DFT results

When the fourth transition state in the aqueous cleavage of the Si-N bond of SiF3-N(SiH3)2 (a cluster model of silicon nitride) by HF (3 further explicit waters, etchant at 1 mol/L, associative path; at this point: Si-N breaks) is calculated with B3LYP-D4/C-PCM, the internuclear distance of the scissile Si–N bond to the leaving group is 3.307 Å and the modulus of the imaginary frequency ωi is 41 cm-1.